First-principles data

PET-OMat-S (machine-learned potential) run on Y3Ge2 (P4/mbm), (101) facet, thickness t = 7.3 Å finished: surface energy = 1.21 J/m²
vdW-DF2 run on Fe2PtNi (I-4m2), (100) facet, thickness t = 5.5 Å (remark: doubtful: it includes the strain energy of another functional's geometry) finished: surface energy = 1.83 J/m²
SevenNet-0 (machine-learned potential) run on Pt3Au (Pmmm), (110) surface, 9.1 Å film finished: surface energy = 1.27 J/m²
HISS run on Sr2MgSn (Fm-3m), (110) surface, 8.5 Å film (remark: doubtful: it includes the strain energy of another functional's geometry) finished: surface energy = 0.58 J/m²
MACE-MPA-0 (machine-learned potential) run on FeNi4Al (C2/m), (100) facet, thickness t = 11.4 Å finished: surface energy = 2.55 J/m²
r2SCAN run on HfFeP (Pnma), (100) facet, thickness t = 15.5 Å finished: surface energy = 2.52 J/m²
PBEsol run on CaTi2Ir3 (P4/mmm), (101) facet, thickness t = 8.7 Å finished: surface energy = 2.32 J/m²
LDA run on C54 TiGe2 (Fddd), (010) surface, 8.5 Å film finished: surface energy = 1.64 J/m²
SevenNet-l3i5 (machine-learned potential) run on LaZn4 (Cmcm), (110) facet, thickness t = 5.3 Å (remark: doubtful) finished: surface energy = 0.55 J/m²
LDA run on IrRhZnSi (F-43m), (110) facet, thickness t = 8.4 Å (remark: doubtful: it includes the strain energy of another functional's geometry) finished: surface energy = 2.00 J/m²
r2SCAN+D3(BJ) run on MgAgCl3 (R-3), (11-20) facet, thickness t = 13.0 Å finished: surface energy = 0.39 J/m²
HSE06 run on CaMgGe (Pnma), (100) facet, thickness t = 11.1 Å finished: surface energy = 0.86 J/m²
SevenNet-l3i5 (machine-learned potential) run on Sr2RuH6 (Fm-3m), (110) surface, 5.3 Å film finished: surface energy = 0.43 J/m²
MACE-MPA-0 (machine-learned potential) run on Ba2TbNbO6 (I4/m), (100) facet, thickness t = 5.9 Å finished: surface energy = 0.82 J/m²
PBEsol run on Ni2In2Bi (P3m1), (11-20) facet, thickness t = 8.8 Å finished: surface energy = 0.74 J/m²
r2SCAN run on Y5PtAu4 (P4/mmm), (101) facet, thickness t = 3.5 Å finished: surface energy = 1.38 J/m²
PBEsol run on NaSr3Sb2H (Immm), (100) facet, thickness t = 4.7 Å finished: surface energy = 0.63 J/m²
N12-SX run on Cs2PbF2Cl2 (I4/mmm), (100) facet, thickness t = 7.3 Å (remark: doubtful: it includes the strain energy of another functional's geometry) finished: surface energy = 0.21 J/m²
MACE-MPA-0 (machine-learned potential) run on Sr2ScZrO6 (P21/c), (010) facet, thickness t = 11.6 Å finished: surface energy = 0.73 J/m²
r2SCAN run on CaHOF (Pmn21), (100) facet, thickness t = 10.6 Å finished: surface energy = 0.86 J/m²
LDA run on RbBeI3 (C2/m), (001) facet, thickness t = 18.0 Å (remark: doubtful: it includes the strain energy of another functional's geometry) finished: surface energy = 0.13 J/m²
HSE06 run on MoGaO4 (I41md), (110) facet, thickness t = 6.9 Å (remark: doubtful: it includes the strain energy of another functional's geometry) finished: surface energy = 0.98 J/m²
r2SCAN run on Ir3Rh2 (I4/mmm), (110) facet, thickness t = 5.7 Å finished: surface energy = 2.97 J/m²
PET-MAD-S 1.6 (machine-learned potential) run on Zr2TaSiC4 (P3m1), (11-20) facet, thickness t = 6.8 Å finished: surface energy = 1.78 J/m²